Calculated properties

The (110) surface of tetragonal HfAuIn in No. 139 (7.2 Å thick) was studied in r2SCAN+SOC, where its density of states N(E) averaged over approximately EF ± 0.2 eV equals 0.483 states/eV per atom.

The (11-20) surface of trigonal Ru5RhPt2 in No. 156 (5.4 Å thick) was studied in DFT (LDA), where its density of states N(E) averaged over approximately EF ± 0.2 eV equals 1.493 states/eV per atom.

Within DFT (LDA), the (100) surface of NiCu2Al in I-4m2 (7.2 Å film) (remark: doubtful) is found to have a density of states N(E) averaged over approximately EF ± 0.2 eV of 0.392 states/eV per atom.

Within SG4, a (100) film of AuCu2Zn (about 8 Å thick, with Hg for the outermost Au) (remark: doubtful) is found to have a density of states N(E) averaged over approximately EF ± 0.2 eV of 0.281 states/eV per atom.

A (100)-oriented slab of PdAg3 (thickness ≈ 12 Å, indexed as {0001} in the underlying hexagonal cell, Zn substituted for the outermost Ag) was studied in DFT-HSE06, where its density of states N(E) averaged over approximately EF ± 0.2 eV equals 0.311 states/eV per atom.

Within WC, a (10-10) film of BaGa5 (about 8 Å thick) (remark: doubtful) is found to have a density of states N(E) averaged over approximately EF ± 0.2 eV of 0.297 states/eV per atom.

hexagonal Ag3Sn in No. 194 was studied in WC, where its density of states N(E) averaged over approximately EF ± 0.2 eV equals 0.277 states/eV per atom.

Within DFT-r2SCAN, the (0001) surface of rhombohedral La2Y3 in No. 166 (14.5 Å thick) is found to have a density of states N(E) averaged over approximately EF ± 0.2 eV of 1.815 states/eV per atom.

Within DFT (LDA), the (100) surface of tetragonal WPt4Cu3 in No. 139 (5.8 Å thick) is found to have a density of states N(E) averaged over approximately EF ± 0.2 eV of 0.791 states/eV per atom.

The (010) surface of monoclinic VAu in No. 11 (5.5 Å thick) was studied in WC, where its density of states N(E) averaged over approximately EF ± 0.2 eV equals 0.862 states/eV per atom.

The (10-10) surface of trigonal Ta2Nb in No. 164 (8.0 Å thick) was studied in WC, where its density of states N(E) averaged over approximately EF ± 0.2 eV equals 1.504 states/eV per atom.

Within DFT-HSE06, the (010) surface of orthorhombic Sr2IrAuIn4 in No. 38 (11.2 Å thick) is found to have a density of states N(E) averaged over approximately EF ± 0.2 eV of 0.526 states/eV per atom.

Ti4Ru5Sn in P4/mmm was studied in HISS, where its density of states N(E) averaged over approximately EF ± 0.2 eV equals 0.093 states/eV per atom.

The (010) surface of orthorhombic TaNb3C2 in No. 31 (10.9 Å thick) was studied in SG4, where its density of states N(E) averaged over approximately EF ± 0.2 eV equals 0.670 states/eV per atom.

The (110) surface of tetragonal ZrTi2C3 in No. 139 (8.9 Å thick) was studied in DFT-HSE06, where its density of states N(E) averaged over approximately EF ± 0.2 eV equals 0.120 states/eV per atom.

Within DFT-r2SCAN, hexagonal Rh3Cu in No. 187 is found to have a density of states N(E) averaged over approximately EF ± 0.2 eV of 1.418 states/eV per atom and a mean magnitude of the group velocity on the Fermi surface of 3.263 10⁵ m/s.